Calculated properties

We ran DFT-PBEsol on Na substituting for Ba in tetragonal BaO2 (I4/mmm) (1 in 8) and found that its unit cell dimension a is 3.770 Å, its unit cell dimension c is 6.700 Å, its ⟨d⟩ from the doped site to its 10 NNs is 2.707 Å and its change in average atomic volume is -0.930 %.

We ran DFT (LDA) on As at a substitutional site in lonsdaleite-type Sn (doped with 2.78% arsenic) and found that its DOS near EF (about ±0.4 eV) is 0.164 states/eV per atom.